- interstitial B at the coincidence interface of tetragonal WSi2(110) with Ta-terminated WC-type TaN(0001), most stable site, one solute atom per 0.71 nm², matched at 4:9 surface cells, rotated by 0.2°, TaN strained by 3.1% and 2.3%: r²SCAN (remark: an idealized interface, with no sites tried inside the TaN) r_min(B–Si) measured from the solute 1.91 Å, r_min(B–Ta) measured from the solute 2.20 Å, r_min(B–W) measured from the solute 2.38 Å, Q_Bader(B solute) -2.17 e, site volume of the B solute from Voronoi tessellation 10.0 Å3